Computed values

DFT-r2SCAN gives KLi4NBr2 (space group No. 166) a calculated density of 2.738 g/cm³, a nearest-neighbor distance averaged over all atoms of 2.335 Å, an a-axis length of 3.893 Å, a unit-cell edge length c of 33.36 Å and an average nearest-neighbor distance at the 6-coordinate K site of 3.172 Å.

r²SCAN+rVV10 predicts that Co2NiCu3Zn3Al3 (space group No. 35) has a net magnetic moment μ of 0.18 Bohr magnetons per atom.

HSEsol gives Ta5Fe intermetallic (space group No. 123) (+2.4% biaxial (100) strain at constant perpendicular cell length) an electronic density of states near the Fermi level (within about 0.2 eV) of 0.784 states/eV per atom, a spin polarisation near the Fermi level of 4.79 %, a max. atomic spin moment ms of 2.739 Bohr magnetons, an energy difference ΔE with respect to the unstrained lattice of 24.24 meV per atom and an average in-plane normal stress (+ tensile, − compressive) of 8.725 GPa.

DFT-PBEsol predicts that niobium monosulfide (space group No. 187) has an electronic density of states near the Fermi level (within about 0.2 eV) of 0.595 states/eV per atom, an average Fermi velocity of 5.868 10⁵ m/s, a modulus of rigidity (Hill average) of 108.1 GPa, a Hill-averaged Young's modulus of 274.6 GPa, an elastic constant C11 of 303.3 GPa and an elastic constant C12 of 123.2 GPa.

optB88-vdW gives Ti3Ir2CuGa2Al (space group No. 38) an electronic density of states near the Fermi level (within about 0.2 eV) of 0.458 states/eV per atom.

HSE06+D3(BJ) predicts that Hf2PtSe3STe2 (space group No. 8) (+3% biaxial (001) strain at constant perpendicular cell length) has a theoretical bandgap energy of 0.82 eV.

DFT-HSE06 predicts that A15 Nb3Rh (remark: doubtful: it includes the strain energy of another functional's geometry) has an enthalpy of formation of -0.41 eV atom⁻¹.

EV93 gives sodium gold chloride (Na4AuCl3) (space group No. 221) a one-third of the trace of the high-frequency dielectric tensor of 2.861, a n∞ (orientational average) of 1.691 and an optical birefringence (extraordinary minus ordinary) of 0.000.

DFT-r2SCAN predicts that RaCd2Bi2 (space group P-3m1) has a lowest q = 0 optical phonon frequency ν_opt (minus sign if imaginary) of 30.44 cm^-1.

AM05 gives ordered Zn0.25Mg0.75Se0.25Te0.75 (space group No. 25) a conduction-band effective mass of 0.17 mₑ.

r²SCAN+rVV10 predicts that GaZrCN (space group No. 160) has a cell volume per atom of 12.6 Å³/atom.

DFT-HSE06 gives TiVPd2Si4 (space group P4/mmm) an electronic density of states near the Fermi level (within about 0.2 eV) of 0.469 states/eV per atom.